Simulation summary

Task: estimate the DFT (r2SCAN) result for Mn₃As₄ (space group C2/m).
Answer: rigidity modulus 36 GPa and Young's modulus (Y) 90 GPa

Q: What does r2SCAN+rVV10 give for MgV₂Se₄ (space group Cm)?
A: The volume per atom is 20.2 Å³ per atom.